ZrScGe2As2 (No. 99); MACE-MPA-0 (machine-learned potential); elastic stiffness constant C44 7.11 GPa; Poisson's ratio (Voigt–Reuss–Hill average) 0.334
Cd4Mg2S3Se3 (No. 156); PET-MAD-S 1.6 (machine-learned potential); elastic stiffness constant C44 15.12 GPa; Poisson's ratio (Voigt–Reuss–Hill average) 0.356; longitudinal wave velocity of the polycrystalline aggregate 4.177 km s⁻¹; isotropic aggregate V_S 1.974 km s⁻¹; elastic-constant Debye temperature T_D 222.8 K
MgHg2BeTe4 (magnesium mercury beryllium telluride) (No. 115); PET-OMat-S (machine-learned potential); elastic stiffness constant C44 21.31 GPa; Poisson's ratio (Voigt–Reuss–Hill average) 0.315; longitudinal wave velocity of the polycrystalline aggregate 3.151 km s⁻¹; isotropic aggregate V_S 1.639 km s⁻¹; elastic-constant Debye temperature T_D 171.5 K
SnZn2GeN4 (No. 82); PET-OMat-S+D3(BJ) (machine-learned potential); elastic stiffness constant C44 114.8 GPa; Poisson's ratio (Voigt–Reuss–Hill average) 0.277; longitudinal wave velocity of the polycrystalline aggregate 6.408 km s⁻¹; isotropic aggregate V_S 3.558 km s⁻¹; elastic-constant Debye temperature T_D 508.3 K
Ag-Ni-Sn compound AgNiSn (No. 131); PET-OMat-S (machine-learned potential); elastic stiffness constant C44 36.32 GPa; Poisson's ratio (Voigt–Reuss–Hill average) 0.336; longitudinal wave velocity of the polycrystalline aggregate 4.104 km s⁻¹; isotropic aggregate V_S 2.042 km s⁻¹; elastic-constant Debye temperature T_D 257.2 K
La-Y-In-Al compound LaYInAl (No. 216); DFT (PBEsol); elastic stiffness constant C44 53.51 GPa; Poisson's ratio (Voigt–Reuss–Hill average) 0.290
MgCuZn2Se4 (magnesium copper zinc selenide) (No. 121); PET-OMAD-S (machine-learned potential); elastic stiffness constant C44 23.90 GPa; Poisson's ratio (Voigt–Reuss–Hill average) 0.368; longitudinal wave velocity of the polycrystalline aggregate 4.108 km s⁻¹; isotropic aggregate V_S 1.879 km s⁻¹; elastic-constant Debye temperature T_D 223.1 K
BeCaPH (No. 156); MACE-MPA-0 (machine-learned potential); elastic stiffness constant C44 51.04 GPa; Poisson's ratio (Voigt–Reuss–Hill average) 0.183; longitudinal wave velocity of the polycrystalline aggregate 7.521 km s⁻¹; isotropic aggregate V_S 4.684 km s⁻¹; elastic-constant Debye temperature T_D 644.2 K
ScPd2Cu (P4/mmm); PET-OMat-S (machine-learned potential); elastic stiffness constant C44 65.01 GPa; Poisson's ratio (Voigt–Reuss–Hill average) 0.320; longitudinal wave velocity of the polycrystalline aggregate 4.931 km s⁻¹; isotropic aggregate V_S 2.538 km s⁻¹; elastic-constant Debye temperature T_D 340.4 K
H2As2ZrO6 (No. 147); SevenNet-0+D3(BJ) (machine-learned potential); elastic stiffness constant C44 16.01 GPa; maximum zone-centre vibrational frequency of the computational cell 2185 cm⁻¹; Poisson's ratio (Voigt–Reuss–Hill average) -0.080
W5GeSi4 (No. 123); PET-MAD-S 1.6 (machine-learned potential); elastic stiffness constant C44 138.3 GPa; Poisson's ratio (Voigt–Reuss–Hill average) 0.348; longitudinal wave velocity of the polycrystalline aggregate 5.112 km s⁻¹; isotropic aggregate V_S 2.470 km s⁻¹; elastic-constant Debye temperature T_D 341.4 K
Hg2Zn2Se3Te (No. 156); SevenNet-l3i5 (machine-learned potential); elastic stiffness constant C44 13.01 GPa; Poisson's ratio (Voigt–Reuss–Hill average) 0.350; longitudinal wave velocity of the polycrystalline aggregate 3.140 km s⁻¹; isotropic aggregate V_S 1.508 km s⁻¹; elastic-constant Debye temperature T_D 164.9 K
Sc2TeS (R3m); PET-OMat-S (machine-learned potential); elastic stiffness constant C44 58.98 GPa; Poisson's ratio (Voigt–Reuss–Hill average) 0.250; longitudinal wave velocity of the polycrystalline aggregate 5.449 km s⁻¹; isotropic aggregate V_S 3.144 km s⁻¹; elastic-constant Debye temperature T_D 375.0 K
Si5Sn (No. 156); DFT-LDA; elastic stiffness constant C44 48.60 GPa; Poisson's ratio (Voigt–Reuss–Hill average) 0.243; calculated Vickers hardness (empirical relation) 7.790 GPa; longitudinal wave velocity of the polycrystalline aggregate 6.758 km s⁻¹; isotropic aggregate V_S 3.936 km s⁻¹; elastic-constant Debye temperature T_D 467.2 K
Al5P2AsSb2 (No. 160); PET-MAD-S 1.6 (machine-learned potential); elastic stiffness constant C44 32.93 GPa; Poisson's ratio (Voigt–Reuss–Hill average) 0.266; calculated Vickers hardness (empirical relation) 5.357 GPa; longitudinal wave velocity of the polycrystalline aggregate 5.632 km s⁻¹; isotropic aggregate V_S 3.181 km s⁻¹; elastic-constant Debye temperature T_D 363.2 K
KLiMgTe2 (potassium lithium magnesium telluride) (No. 119); PET-OMAD-S (machine-learned potential); elastic stiffness constant C44 2.64 GPa; Poisson's ratio (Voigt–Reuss–Hill average) 0.332